one NO molecule on free-standing monolayer h-BN with a six-atom hole (one ring) whose 6 rim atoms each carry one H (at the transition state for passing through) was studied in r2SCAN+rVV10 (remark: the molecule can also react with the sheet), where its harmonic wavenumber of the guest with the sheet held still (highest mode) equals 1908 cm-1, its harmonic wavenumber of the guest with the sheet held still (2nd highest mode) equals 230 cm-1, its harmonic wavenumber of the guest with the sheet held still (3rd highest mode) equals 196 cm-1, its harmonic wavenumber of the guest with the sheet held still (4th highest mode) equals 146 cm-1 and its imaginary wavenumber along the path with the sheet held still equals 109 cm-1. Within r2SCAN+rVV10, an isolated NO molecule on defect-free, free-standing hexagonal bilayer SiO₂ (at the transition state for passing through) is found to have a harmonic wavenumber of the guest with the sheet held still (highest mode) of 1989 cm-1, a harmonic wavenumber of the guest with the sheet held still (2nd highest mode) of 245 cm-1, a harmonic wavenumber of the guest with the sheet held still (3rd highest mode) of 234 cm-1, a harmonic wavenumber of the guest with the sheet held still (4th highest mode) of 202 cm-1, a harmonic wavenumber of the guest with the sheet held still (5th highest mode) of 127 cm-1 and an imaginary wavenumber along the path with the sheet held still of 110 cm-1.